Calculated properties

monoclinic ZnBe$_2$S$_3$ in Cc, no. 9 by r2SCAN meta-GGA -> density 3.11 g/cm^3, formation energy with respect to competing phases 17 meV atom⁻¹, cohesive energy E$_c$ 4.11 eV atom⁻¹
orthorhombic ZrGe in Cmcm, no. 63, spin-orbit: if heavy by isotropic Eliashberg theory in r2SCAN -> r2SCAN-based isotropic Migdal–Eliashberg critical temperature corrected for spin-orbit interaction where applicable 0.0 K
tetragonal Ga$_2$SiTe in I-42d, no. 122 by r2SCAN meta-GGA -> Debye sound velocity 3.02 km/s, fastest elastic wave speed in any crystal direction 4.95 km/s, minimum sound velocity over all directions 2.29 km/s, polycrystalline specific acoustic impedance ρv_L 22.3 MRayl, Cahill–Watson–Pohl κ$_L$,min at T = 300 K 0.61 W/m·K
tetragonal CdAl$_4$Sb$_4$S in I-4, no. 82, temperature: 600, bands: hse06, carriers: holes, doping: 19 by phonons at Γ and the response to a field (r2SCAN+rVV10) -> static dielectric constant used in AMSET 13.0, effective polar phonon energy 37 meV
tetragonal Cs$_4$PaO$_5$ in I4, no. 79 by TASK -> calculated difference between the minimum direct gap and the fundamental gap with the TASK functional 0.07 eV
Dy2Fe15Co2C in C2/m by r2SCAN meta-GGA -> density 8.14 g/cm^3, formation energy with respect to competing phases 99 meV atom⁻¹, DOS(E$_F$) 0.56 per eV per atom
CaGeO$_3$ garnet by r2SCANh -> static k value 9.9; vs experimental value: CaGeO3 (perovskite, Pnma): static permittivity 25 (approximate, decompressed high-pressure phase, infrared reflectivity)
tetragonal Ga$_2$SnTe (111) in I-42d, no. 122 by r2SCAN meta-GGA -> surface formation energy 0.57 J m-2
tetragonal AgBSe$_2$ in I-42d, no. 122 by r2SCAN meta-GGA -> density 6.01 g/cm^3, formation energy with respect to competing phases 54 meV atom⁻¹, cohesive energy E$_c$ 3.65 eV atom⁻¹
rhombohedral Bi$_2$MgTe$_4$ in R-3m, no. 166 by AMSET without the carriers' screening of phonons (r2SCAN's bands fitted to HSE06's, with spin-orbit coupling) -> electron mobility at 600 K (AMSET) 80 cm²/(V s), peak n-type thermoelectric power factor S²σ at 600 K from AMSET 6.6 μW/(cm K²), thermoelectric power from AMSET for 10¹⁹ electrons/cm³ at 600 K -187 μV K⁻¹, maximum figure of merit zT under electron doping at 600 K using an assumed lattice thermal conductivity 0.22, AMSET electron mobility along the second-best axis at 600 K 116 cm²/(V s), intrinsic electron–polar-phonon scattering rate at 600 K 98.0 per ps
L21 ScAu$_2$In by r2SCAN meta-GGA -> shear modulus 25 GPa, Young's modulus of elasticity 71 GPa
antiperovskite Sc$_3$PbB by r2SCAN meta-GGA -> total magnetic moment per atom 0.00 Bohr magnetons per atom
Ca3Cu2O5 in Immm by r2SCAN with the gap of HSE06, with independent particles -> 193 nm k value of the film 0.77, real part of the film's complex refractive index at 193 nm 2.15, layer thickness d (OD = 3, λ = 193 nm) 135 nm
monoclinic Ca$_4$Cu$_2$O$_7$ in P2$_1$/c, no. 14 by strained cells' levels (r2SCAN, without spin-orbit coupling) -> hole deformation potential 1.1 eV
stannite-type CuZn$_2$GaSe$_4$ by r2SCAN meta-GGA -> c-axis lattice thermal conductivity at 300 K from the Boltzmann transport equation with r2SCAN 9.94 W/m·K
hexagonal Zr$_4$AlC$_3$ (10-10) in P6$_3$/mmc, no. 194 by r2SCAN meta-GGA -> surface formation energy 1.91 J m-2